NTi2 (No. 136), Sn_Ti center
functional: r2SCAN
local magnetic moment on Sn: 0.0 μ_B
defect relaxation volume: 6.5 Å³
shortest Sn-N interatomic distance: 2.22 Å
shortest Sn-Ti interatomic distance: 2.89 Å